DFT results

M06-SX predicts that ordered AlP0.75Sb0.25 (space group I-42m, no. 121) has a calculated Eg of 1.71 eV.